Relaxed structures from a DFT study of the Ga vacancy at the Ga core of the Lomer edge dislocation in GaP (F-43m)

They can include metastable forms and reference structures, such as a clean host or a free molecule. Learned potentials proposed many of the starting structures, and made any amorphous part.

The defect in the dipole's cell (Ga279P280, net moment 1 μB), relaxed in r2SCAN:
559
Lattice="19.1433 -19.3605 -1.9294 19.1434 19.3605 1.9258 0 0 15.4207" pbc="T T T"
Ga 19.168 -17.299 -0.001
P 17.365 -15.865 -0.002
P 21.183 -15.917 -0.002
Ga 19.652 -11.766 -0.003
Ga 23.491 -11.803 -0.003
Ga 15.907 -11.665 -0.002
Ga 12.147 -11.501 -0.002
P 25.491 -10.457 -0.003
P 21.592 -10.387 -0.003
P 14.077 -10.254 -0.003
P 17.817 -10.33 -0.005
P 10.209 -10.248 -0.003
Ga 8.331 -6.382 -0.017
Ga 12.123 -6.397 -0.003
Ga 15.86 -6.292 -0.011
Ga 19.592 -6.222 -0.001
Ga 23.448 -6.208 -0.003
Ga 27.379 -6.129 -0.003
Ga 31.323 -6.132 -0.003
P 10.234 -5.105 -0.037
P 6.465 -5.026 0.01
P 13.947 -4.999 -0.016
P 17.661 -4.842 -0.001
P 21.469 -4.827 -0.003
P 25.356 -4.772 -0.003
P 33.348 -4.775 -0.003
P 29.352 -4.659 -0.003
Ga 11.481 -1.249 -0.021
Ga 5.331 -0.783 0.009
Ga 15.098 -0.8 -0.005
Ga 1.469 -0.713 0.002
Ga 18.947 -0.717 -0.003
Ga 22.831 -0.67 -0.002
Ga 35.871 -0.67 -0.003
Ga 26.782 -0.575 -0.003
Ga 31.921 -0.575 -0.003
Ga 9.06 -1.125 0.053
P 18.788 -18.647 1.926
Ga 17.581 -14.503 1.926
Ga 21.393 -14.548 1.925
P 23.403 -13.199 1.925
P 19.54 -13.135 1.925
P 15.835 -12.989 1.927
Ga 10.211 -8.956 1.925
Ga 14.067 -8.958 1.923
Ga 17.819 -8.99 1.922
Ga 21.597 -8.998 1.925
Ga 25.483 -9.025 1.925
P 8.286 -7.681 1.914
P 12.14 -7.694 1.922
P 15.944 -7.615 1.918
P 19.691 -7.591 1.926
P 23.53 -7.613 1.924
P 27.419 -7.567 1.924
Ga 10.219 -3.877 1.926
Ga 6.585 -3.705 1.931
Ga 13.845 -3.723 1.929
Ga 17.468 -3.486 1.926
Ga 21.286 -3.453 1.925
Ga 25.224 -3.373 1.925
Ga 33.479 -3.376 1.925
Ga 29.351 -3.226 1.925
P 8.461 -2.422 1.929
P 11.975 -2.433 1.944
P 4.919 -2.126 1.929
P 15.502 -2.133 1.926
P 19.288 -2.066 1.926
P 23.147 -2.033 1.925
P 35.558 -2.034 1.924
P 27.154 -1.928 1.925
P 31.551 -1.929 1.925
Ga 7.864 1.845 1.935
Ga 12.565 1.825 1.925
Ga 3.886 2.018 1.93
Ga 16.535 2.006 1.924
Ga 20.393 2.058 1.925
Ga 24.177 2.119 1.926
Ga 34.527 2.121 1.924
Ga 27.702 2.577 1.925
Ga 31.002 2.576 1.925
P 10.206 2.982 1.928
P 5.988 3.334 1.928
P 14.43 3.324 1.927
P 18.377 3.437 1.925
P 22.196 3.494 1.926
P 25.759 3.773 1.925
P 32.944 3.773 1.925
P 29.352 4.123 1.925
Ga 8.267 7.415 1.926
Ga 12.145 7.404 1.923
Ga 16.06 7.536 1.917
Ga 19.903 7.583 1.923
Ga 23.655 7.695 1.924
Ga 27.416 7.858 1.924
P 10.209 8.876 1.925
P 14.065 8.893 1.923
P 17.961 8.96 1.922
P 21.738 9.023 1.924
P 25.486 9.107 1.924
Ga 23.688 13.049 1.926
Ga 16.108 13.145 1.926
Ga 19.964 13.133 1.927
P 18.09 14.529 1.926
P 21.901 14.517 1.928
Ga 25.504 10.407 3.847
Ga 19.169 -17.299 3.853
P 17.365 -15.865 3.853
P 21.182 -15.917 3.853
Ga 19.651 -11.765 3.853
Ga 23.491 -11.803 3.853
Ga 15.905 -11.662 3.854
Ga 12.146 -11.498 3.854
P 25.491 -10.457 3.852
P 21.592 -10.388 3.853
P 17.816 -10.328 3.854
P 10.208 -10.245 3.855
P 14.075 -10.25 3.854
Ga 8.303 -6.409 3.855
Ga 12.123 -6.411 3.855
Ga 15.877 -6.313 3.854
Ga 19.595 -6.222 3.853
Ga 23.45 -6.209 3.852
Ga 27.38 -6.129 3.852
Ga 31.324 -6.132 3.852
P 10.211 -5.156 3.856
P 6.465 -5.02 3.855
P 13.964 -5.03 3.855
P 17.662 -4.842 3.853
P 21.471 -4.828 3.853
P 25.357 -4.772 3.852
P 33.348 -4.775 3.852
P 29.353 -4.659 3.852
Ga 9.007 -1.182 3.855
Ga 11.427 -1.183 3.854
Ga 5.328 -0.783 3.855
Ga 15.098 -0.798 3.852
Ga 1.469 -0.712 3.855
Ga 18.95 -0.717 3.853
Ga 22.833 -0.67 3.853
Ga 35.871 -0.67 3.852
Ga 26.783 -0.575 3.853
Ga 31.921 -0.575 3.852
P 7.428 0.517 3.854
P 12.997 0.515 3.852
P 3.519 0.669 3.855
P 16.9 0.663 3.853
P 20.774 0.712 3.853
P 24.659 0.786 3.853
P 34.046 0.786 3.852
P 28.232 1.295 3.853
P 30.472 1.295 3.853
Ga 10.205 4.449 3.853
Ga 6.149 4.72 3.854
Ga 14.267 4.71 3.853
Ga 18.166 4.803 3.853
Ga 21.98 4.856 3.854
Ga 25.662 5.096 3.853
Ga 33.042 5.097 3.853
Ga 29.352 5.371 3.853
P 8.246 5.97 3.854
P 12.168 5.963 3.853
P 16.154 6.152 3.853
P 20.018 6.219 3.853
P 23.727 6.373 3.854
P 27.42 6.577 3.853
P 31.284 6.578 3.853
Ga 10.208 10.321 3.854
Ga 14.074 10.324 3.853
Ga 17.956 10.348 3.853
Ga 21.737 10.362 3.853
P 16.027 11.739 3.854
P 23.614 11.736 3.854
P 12.142 11.791 3.854
P 19.866 11.762 3.854
Ga 18.273 15.906 3.854
Ga 22.093 15.878 3.854
P 20.274 17.296 3.854
P 18.788 -18.646 5.78
Ga 17.581 -14.503 5.78
Ga 21.393 -14.548 5.78
P 23.404 -13.2 5.781
P 19.54 -13.135 5.781
P 15.835 -12.99 5.781
Ga 10.211 -8.956 5.785
Ga 14.067 -8.958 5.785
Ga 17.819 -8.99 5.785
Ga 21.597 -8.998 5.78
Ga 25.483 -9.025 5.78
P 8.287 -7.68 5.797
P 12.14 -7.693 5.788
P 15.944 -7.615 5.791
P 19.691 -7.591 5.781
P 23.53 -7.613 5.78
P 27.418 -7.566 5.78
Ga 10.22 -3.876 5.785
Ga 6.585 -3.705 5.778
Ga 13.845 -3.722 5.78
Ga 17.469 -3.485 5.78
Ga 21.287 -3.453 5.78
Ga 25.224 -3.373 5.78
Ga 33.479 -3.375 5.78
Ga 29.351 -3.226 5.78
P 8.461 -2.422 5.781
P 11.976 -2.432 5.765
P 4.919 -2.125 5.78
P 15.503 -2.133 5.779
P 19.288 -2.066 5.78
P 23.147 -2.033 5.78
P 35.558 -2.034 5.779
P 27.154 -1.928 5.78
P 31.551 -1.929 5.78
Ga 7.864 1.845 5.773
Ga 12.566 1.826 5.778
Ga 3.886 2.018 5.78
Ga 16.535 2.006 5.781
Ga 20.393 2.058 5.781
Ga 24.177 2.12 5.781
Ga 34.527 2.121 5.779
Ga 27.702 2.577 5.78
Ga 31.002 2.577 5.78
P 10.206 2.982 5.779
P 5.988 3.335 5.78
P 14.43 3.325 5.779
P 18.377 3.437 5.781
P 22.196 3.494 5.781
P 25.759 3.774 5.78
P 32.944 3.774 5.78
P 29.352 4.123 5.78
Ga 8.267 7.415 5.782
Ga 12.146 7.404 5.784
Ga 16.061 7.537 5.789
Ga 19.904 7.583 5.783
Ga 23.66 7.702 5.781
Ga 27.416 7.86 5.781
P 10.209 8.876 5.782
P 14.065 8.893 5.783
P 17.961 8.96 5.785
P 21.739 9.023 5.782
P 25.492 9.118 5.781
Ga 16.108 13.145 5.782
Ga 19.965 13.134 5.781
Ga 23.691 13.055 5.781
P 18.089 14.53 5.781
P 21.9 14.519 5.781
Ga 19.169 -17.299 7.707
P 17.365 -15.865 7.708
P 21.185 -15.918 7.708
Ga 19.653 -11.766 7.71
Ga 23.491 -11.804 7.708
Ga 15.907 -11.665 7.71
Ga 12.147 -11.501 7.71
P 25.49 -10.457 7.708
P 21.592 -10.388 7.709
P 14.077 -10.255 7.711
P 17.817 -10.33 7.713
P 10.209 -10.248 7.712
Ga 8.332 -6.38 7.727
Ga 12.123 -6.396 7.712
Ga 15.86 -6.291 7.719
Ga 19.592 -6.222 7.707
Ga 23.449 -6.208 7.708
Ga 27.378 -6.128 7.708
Ga 31.323 -6.131 7.707
P 10.236 -5.102 7.749
P 6.466 -5.025 7.7
P 13.947 -4.998 7.726
P 17.661 -4.842 7.706
P 21.469 -4.827 7.708
P 25.356 -4.772 7.708
P 33.348 -4.774 7.707
P 29.352 -4.659 7.707
Ga 11.48 -1.245 7.728
Ga 9.059 -1.124 7.657
Ga 5.33 -0.782 7.701
Ga 15.099 -0.799 7.71
Ga 1.469 -0.712 7.708
Ga 18.948 -0.717 7.709
Ga 22.831 -0.67 7.708
Ga 35.871 -0.67 7.706
Ga 26.782 -0.575 7.708
Ga 31.921 -0.575 7.707
P 7.429 0.522 7.7
P 13.001 0.505 7.69
P 3.522 0.668 7.709
P 16.901 0.662 7.707
P 20.773 0.712 7.708
P 24.658 0.786 7.708
P 34.047 0.786 7.707
P 28.231 1.295 7.707
P 30.472 1.295 7.707
Ga 10.202 4.443 7.709
Ga 6.15 4.719 7.708
Ga 14.248 4.673 7.727
Ga 18.158 4.796 7.713
Ga 21.977 4.854 7.709
Ga 25.66 5.096 7.708
Ga 33.042 5.097 7.708
Ga 29.352 5.371 7.708
P 8.245 5.969 7.709
P 12.164 5.954 7.712
P 16.138 6.132 7.719
P 20.012 6.215 7.711
P 23.724 6.371 7.707
P 27.419 6.576 7.708
P 31.283 6.577 7.707
Ga 10.208 10.322 7.71
Ga 14.073 10.326 7.711
Ga 17.959 10.353 7.711
Ga 21.738 10.363 7.709
Ga 25.505 10.408 7.715
P 16.028 11.741 7.71
P 23.615 11.737 7.708
P 12.142 11.792 7.71
P 19.868 11.765 7.709
Ga 18.273 15.906 7.708
Ga 22.094 15.878 7.707
P 20.274 17.296 7.708
P 18.787 -18.645 9.636
Ga 17.582 -14.504 9.636
Ga 21.395 -14.549 9.636
P 23.405 -13.202 9.635
P 19.541 -13.137 9.636
P 15.835 -12.992 9.637
Ga 10.216 -8.955 9.64
Ga 14.068 -8.958 9.637
Ga 17.815 -8.984 9.639
Ga 21.596 -8.996 9.636
Ga 25.482 -9.025 9.635
P 8.284 -7.69 9.641
P 12.145 -7.691 9.639
P 15.941 -7.609 9.644
P 19.689 -7.589 9.636
P 23.529 -7.612 9.635
P 27.418 -7.566 9.635
Ga 6.568 -3.732 9.628
Ga 13.758 -3.639 9.63
Ga 17.462 -3.488 9.632
Ga 21.282 -3.451 9.636
Ga 25.222 -3.372 9.635
Ga 33.479 -3.375 9.635
Ga 29.35 -3.226 9.635
P 8.479 -2.455 9.553
P 4.924 -2.128 9.629
P 15.504 -2.141 9.629
P 19.282 -2.067 9.636
P 23.143 -2.033 9.636
P 35.559 -2.034 9.634
P 27.152 -1.928 9.635
P 31.552 -1.929 9.635
Ga 7.893 1.864 9.597
Ga 3.891 2.021 9.629
Ga 16.518 1.991 9.643
Ga 20.385 2.055 9.637
Ga 24.173 2.119 9.636
Ga 34.528 2.121 9.634
Ga 27.7 2.577 9.635
Ga 31.001 2.576 9.635
P 10.199 2.972 9.633
P 5.995 3.331 9.636
P 18.364 3.426 9.639
P 22.19 3.491 9.636
P 25.756 3.772 9.635
P 32.944 3.773 9.635
P 29.351 4.123 9.635
Ga 8.266 7.415 9.636
Ga 12.142 7.401 9.64
Ga 16.06 7.538 9.639
Ga 19.902 7.584 9.637
Ga 23.654 7.695 9.636
Ga 27.416 7.858 9.637
P 10.207 8.876 9.637
P 14.063 8.892 9.638
P 17.96 8.961 9.638
P 21.738 9.023 9.636
P 25.486 9.107 9.638
Ga 23.689 13.05 9.635
Ga 16.108 13.146 9.637
Ga 19.965 13.135 9.636
P 18.09 14.53 9.636
P 21.903 14.518 9.634
Ga 10.336 -3.795 9.696
Ga 12.547 1.693 9.688
P 14.393 3.266 9.658
P 11.977 -2.217 9.78
Ga 19.169 -17.299 11.565
P 17.366 -15.866 11.564
P 21.185 -15.918 11.564
Ga 19.653 -11.766 11.563
Ga 23.491 -11.804 11.563
Ga 15.906 -11.664 11.564
Ga 12.148 -11.502 11.564
P 25.49 -10.457 11.563
P 21.592 -10.387 11.563
P 14.076 -10.254 11.564
P 17.817 -10.33 11.564
P 10.209 -10.25 11.565
Ga 8.318 -6.397 11.565
Ga 12.144 -6.394 11.565
Ga 15.845 -6.274 11.564
Ga 19.588 -6.219 11.563
Ga 23.447 -6.207 11.563
Ga 27.378 -6.128 11.563
Ga 31.323 -6.131 11.562
P 10.228 -5.138 11.566
P 6.468 -5.021 11.565
P 13.941 -4.965 11.565
P 17.658 -4.839 11.563
P 21.467 -4.827 11.563
P 25.355 -4.771 11.563
P 33.348 -4.774 11.562
P 29.352 -4.659 11.562
Ga 8.495 -1.418 11.567
Ga 5.276 -0.799 11.565
Ga 15.028 -0.838 11.563
Ga 1.462 -0.717 11.565
Ga 18.92 -0.72 11.563
Ga 22.821 -0.671 11.563
Ga 35.87 -0.67 11.562
Ga 26.779 -0.575 11.563
Ga 31.92 -0.575 11.562
P 12.805 0.219 11.558
P 7.427 0.581 11.565
P 16.844 0.635 11.563
P 3.51 0.682 11.565
P 20.753 0.706 11.563
P 24.651 0.784 11.563
P 34.046 0.787 11.562
P 28.229 1.295 11.563
P 30.47 1.294 11.563
Ga 10.191 4.437 11.564
Ga 6.152 4.718 11.565
Ga 14.253 4.676 11.564
Ga 18.158 4.796 11.563
Ga 21.975 4.852 11.564
Ga 25.659 5.094 11.563
Ga 33.042 5.095 11.563
Ga 29.351 5.369 11.563
P 12.16 5.949 11.564
P 8.244 5.97 11.564
P 16.139 6.135 11.564
P 20.011 6.214 11.564
P 23.722 6.368 11.563
P 27.418 6.574 11.564
P 31.284 6.575 11.563
Ga 10.207 10.322 11.564
Ga 14.072 10.326 11.564
Ga 17.958 10.353 11.564
Ga 21.737 10.363 11.564
Ga 25.501 10.403 11.564
P 16.027 11.741 11.564
P 23.615 11.737 11.564
P 12.141 11.792 11.564
P 19.867 11.765 11.564
Ga 18.273 15.905 11.563
Ga 22.092 15.873 11.561
P 20.277 17.296 11.562
P 11.974 -2.221 13.347
Ga 10.336 -3.798 13.439
Ga 12.545 1.688 13.434
P 18.788 -18.646 13.492
Ga 17.582 -14.504 13.491
Ga 21.394 -14.549 13.492
P 23.404 -13.201 13.49
P 19.541 -13.136 13.49
P 15.835 -12.991 13.491
Ga 10.216 -8.955 13.49
Ga 14.068 -8.958 13.492
Ga 17.815 -8.985 13.489
Ga 21.596 -8.996 13.49
Ga 25.482 -9.025 13.49
P 8.284 -7.69 13.49
P 12.145 -7.691 13.491
P 15.941 -7.609 13.484
P 19.689 -7.589 13.49
P 23.529 -7.612 13.49
P 27.418 -7.566 13.49
Ga 6.567 -3.733 13.503
Ga 13.755 -3.639 13.502
Ga 17.461 -3.487 13.494
Ga 21.282 -3.451 13.49
Ga 25.222 -3.372 13.49
Ga 33.479 -3.376 13.49
Ga 29.351 -3.226 13.49
P 4.923 -2.129 13.502
P 15.502 -2.142 13.496
P 19.281 -2.067 13.491
P 23.143 -2.033 13.49
P 35.559 -2.034 13.49
P 27.152 -1.928 13.49
P 31.552 -1.929 13.49
Ga 7.892 1.864 13.532
Ga 3.891 2.021 13.502
Ga 16.517 1.991 13.483
Ga 20.384 2.054 13.489
Ga 24.172 2.119 13.491
Ga 34.528 2.121 13.49
Ga 27.7 2.576 13.491
Ga 31.001 2.575 13.49
P 10.198 2.971 13.494
P 5.995 3.331 13.493
P 14.39 3.263 13.468
P 18.363 3.426 13.488
P 22.189 3.49 13.49
P 25.756 3.772 13.49
P 32.944 3.772 13.49
P 29.351 4.122 13.49
Ga 8.265 7.415 13.493
Ga 12.142 7.4 13.488
Ga 16.06 7.537 13.488
Ga 19.902 7.583 13.49
Ga 23.654 7.694 13.49
Ga 27.416 7.857 13.491
P 10.207 8.876 13.491
P 14.063 8.892 13.49
P 17.96 8.96 13.49
P 21.738 9.022 13.491
P 25.486 9.107 13.491
Ga 16.108 13.146 13.491
Ga 19.965 13.134 13.491
Ga 23.688 13.051 13.491
P 18.09 14.53 13.491
P 21.902 14.52 13.491
P 8.479 -2.457 13.579
P 7.43 0.521 15.43
P 13 0.502 15.434
P 3.522 0.668 15.422
P 16.9 0.662 15.42
P 20.773 0.712 15.418
P 24.658 0.785 15.419
P 34.047 0.786 15.417
P 28.231 1.295 15.418
P 30.472 1.295 15.418
Ga 10.202 4.443 15.418
Ga 6.15 4.719 15.422
Ga 14.247 4.671 15.399
Ga 18.157 4.795 15.413
Ga 21.975 4.852 15.417
Ga 25.66 5.095 15.418
Ga 33.042 5.096 15.418
Ga 29.352 5.369 15.418
P 8.245 5.969 15.42
P 12.163 5.954 15.415
P 16.137 6.132 15.408
P 20.011 6.214 15.416
P 23.722 6.368 15.418
P 27.418 6.574 15.418
P 31.284 6.575 15.418
Ga 10.207 10.322 15.419
Ga 14.073 10.326 15.417
Ga 17.958 10.353 15.417
Ga 21.737 10.362 15.418
Ga 25.501 10.402 15.418
P 16.027 11.741 15.418
P 23.615 11.737 15.418
P 12.142 11.792 15.419
P 19.867 11.765 15.418
Ga 18.273 15.905 15.42
Ga 22.091 15.872 15.422
P 20.276 17.296 15.42
